With LDA, we obtain for high quartz (SiO$_{2}$) (remark: doubtful: it includes the strain energy of another functional's geometry) a ΔE (vs. P213 phase) of -2.74 meV per atom.

Calculations on CoSi [P63/mmc] with TPSS (remark: doubtful: it includes the strain energy of another functional's geometry) yield a ΔE (vs. P213 phase) of 316.2 meV per atom.

With PET-OMat-S (machine-learned potential), we obtain for FeSi [Fm-3m] (remark: not the ground state) a ΔE (vs. P213 phase) of 771.1 meV per atom.

Calculations on NiSi [Fm-3m] with GGA-PBEsol (remark: doubtful: it includes the strain energy of another functional's geometry) yield a ΔE (vs. P213 phase) of 469.9 meV per atom.

With SevenNet-0 (machine-learned potential), we obtain for CoGe [P6$_{3}$/mmc] (remark: doubtful: it relaxed to a cell whose proportions differ from the given one's by over 8%) a ΔE (vs. P213 phase) of 76.77 meV per atom.

With rSCAN, we obtain for CsCl-type RuSi [Pm-3m] (remark: doubtful: it includes the strain energy of another functional's geometry) a ΔE (vs. P213 phase) of 27.39 meV per atom.

Calculations on RuGe [F-43m] with MACE-MPA-0 (machine-learned potential) yield a ΔE (vs. P213 phase) of 772.2 meV per atom.